crystal  symmetry  case  functional  remark  electron work function [eV]  experimental value
rock-salt ScS  Fm-3m  (110) surface, 9.1 Å film  LDA  -  3.3  -
hexagonal CoRh (11-20)  P-6m2  8.0 Å film  RPBE  -  4.2  -
Cu3Sn  P63/mmc  (0001) surface, 6.4 Å film  LDA  -  4.9  -
hexagonal Ag3Au (0001)  P6_3/mmc  7.2 Å film  PBE  -  4.6  -
trigonal CGe2Si3 (11-20)  P3m1  7.3 Å film  LDA  -  4.9  -
cubic IrSi2 (111)  Fm-3m  13.1 Å film  LDA  -  5.1  -
NbP  I41md  (110) surface, 7.0 Å film  rSCAN  -  3.9  -
CuAuSn  -  (001) film, about 13 Å thick ({001} on the underlying tetragonal axes), with Pb for the outermost Sn  PBEsol  doubtful  4.2  -
Co2Sb  P4/nmm  (100) surface, 3.7 Å film  PBEsol  -  4.5  -
orthorhombic C4Mg3Ni (010)  Immm  10.8 Å film  PBE  -  4.0  -
Ti2NbCN2  Immm  (001) surface, 4.6 Å film  PBE  -  3.0  -
Ti6GaAl5  C2/m  (001) surface, 11.8 Å film  PBEsol  -  4.1  -
cubic GeIrMn2 (110)  F-43m  6.2 Å film  PBEsol  -  4.7  -
trigonal SeTeTi  P3m1  2D slab, 3 layers  PBE+D3(BJ)  doubtful  4.8  -
CoCu  P-6m2  (11-20) surface, 6.1 Å film  PBEsol  -  4.6  -
HfZrTiSe6  P312  sheet, 2 layers  vdW-DF-cx  doubtful  5.4  -
WC-type molybdenum phosphide (11-20)  -  9.6 Å film  r2SCAN  -  4.6  -
orthorhombic titanium monoselenide (001)  Pnma  9.3 Å film  PBE  -  3.8  -
orthorhombic CHf2N2Ti (010)  Imm2  9.0 Å film  PBE  -  2.8  -
orthorhombic GaPd2Sb (100)  Pmn2_1  7.4 Å film  PBEsol  -  4.6  -
cubic thallium (111)  Im-3m  12.6 Å film  PBE  -  3.6  Tl (β, Im-3m): work function 3.78 eV (polycrystal, 533 K, photoemission)
tetragonal InLa2Ni2 (100)  P4/mbm  3.8 Å film  r2SCAN  doubtful  2.4  -
orthorhombic HfN3NbTi (010)  Imm2  8.7 Å film  PBEsol  -  2.7  -
monoclinic CsRb (010)  P2_1/m  16.8 Å film  PBEsol  -  2.2  -